Within PBE0@PBE, Pb₃Zn₃SeTe₅ (P3m1) is found to have a calculated E_g of 1.21 eV. Within DFT-PBEsol, SrNa₂S₂ (I4/mmm) (on the lattice of SrAg2S2) is found to have a Hill-averaged shear modulus G_H of 14.28 GPa, a Hill Young's modulus E_H of 39.67 GPa, a stiffness matrix element C11 of 106.1 GPa, a stiffness matrix element C12 of 26.82 GPa and a stiffness matrix element C13 of 37.45 GPa. GeSi₈C (R3m) (-4.5% uniaxial strain along [11-20], other dimensions held) was studied in GFN1-xTB (tight binding), where its electronic density of states near the Fermi level (within about 0.2 eV) equals 0.082 states/eV per atom, its ΔE vs. the undeformed cell equals 17.87 meV atom⁻¹ and its σ (uniaxial, tension positive) equals -7.539 GPa. Sc4P3S (Cmmm) was studied in r2SCAN+D3(BJ)-ATM, where its volume equals 18.3 Å³ per atom. Within SOGGA11-X, CuF₃ (C2/m) (remark: doubtful: the result may have an error that comes from the set-up or the analysis) is found to have a median energy of optical excitations of 8.771 eV. GeSi₂ (P6₂22) was studied in hybrid DFT (HSE06), where its calculated E_g equals 0.00 eV. IrSbTe (P2₁3) (+2% biaxial strain in the (111) plane) was studied in MACE-MPA-0+D3(BJ) (machine-learned potential), where its ΔE vs. the undeformed cell equals 13.12 meV atom⁻¹ and its average of the two in-plane principal stresses (tension taken as positive) equals 4.600 GPa. TaMoCo (I4mm) was studied in DFT-PBEsol, where its volume equals 14.5 Å³ per atom. Within PBEsol+DMFT, TiBiO₃ (Pm3̄m) is found to have a max. long-lived d moment (PM state) of 0.043 μ_B, a maximum instantaneous local moment of a d shell of 1.095 μ_B and a quasiparticle mass renormalisation of 1.014. Within DFT-PBEsol, BaHfSb₂O₈ (C2/m) (-1.5% biaxial strain in the (001) plane) (remark: doubtful) is found to have a directional harmonic mean hole mass ⟨1/m_h*⟩⁻¹ of 2.875 m_0. Within MACE-MPA-0 (machine-learned potential), Nb₂NiAl₃ (R3̄m) is found to have a B_0 of 162 GPa. orthorhombic AgAlO₂ (-0.5% biaxial strain in the (001) plane) was studied in DFT-PBEsol, where its median energy of optical excitations equals 7.206 eV, its ΔE vs. the undeformed cell equals 0.399 meV atom⁻¹ and its average of the two in-plane principal stresses (tension taken as positive) equals -0.755 GPa. Within r2SCAN+D3(BJ), SnZnTe2 (P3m1) is found to have a B_0 of 25 GPa. CrBi4Te7 (C2/m) (+0.8% biaxial strain in the (010) plane) was studied in DFT-PBEsol, where its volume equals 32.2 Å³ per atom. Within DFT (r2SCAN), ordered Mg₀.₅Hg₀.₅Se (Pm) is found to have a calculated E_g of 1.02 eV. LiMnBi (P4/nmm) was studied in DFT-PBEsol, where its maximum site-projected spin moment equals 3.952 μ_B. Cu₂Sn₂Te₃ (P2₁/c) was studied in TM, where its electronic density of states near the Fermi level (within about 0.4 eV) equals 0.274 states/eV per atom. NbOI₂ (C2/m) (on the lattice of NbOBr2) was studied in rev-vdW-DF2, where its calculated lowest direct band-gap energy E_dir equals 0.595 eV. As measured, unstrained AlAs (zincblende, F-43m) has a static permittivity of 10.06. Within DFT-PBEsol, zinc-blende AlAs (F4̄3m) (-3% biaxial strain in the (001) plane, other dimensions held) is found to have a static k value of 11.0. Y₂Co₄Si₃P (P4mm) (no spin) was studied in DFT (r2SCAN), where its volume equals 14.2 Å³ per atom. Within DFT (r2SCAN), Ca₂In (P6̄2m) (on the lattice of Sr2In) is found to have a B_0 of 12 GPa. In₂GaBSb₄ (I4̄2m) was studied in PET-OMAD-S (machine-learned potential) (remark: without LO-TO splitting), where its ω_max(Γ) equals 479 cm^-1. Within DFT (r2SCAN), Ru₄NiCu₃Al₈ (Amm2) is found to have a unit cell dimension a of 3.002 Å, a unit-cell edge length b of 5.844 Å, a lattice constant c of 23.68 Å, a calculated density of 6.950 g cm⁻³ and a ⟨d_NN⟩ of 2.538 Å. Within MACE-MPA-0 (machine-learned potential), NaCuMnSe2 (Cm) is found to have a volume of 21.5 Å³ per atom.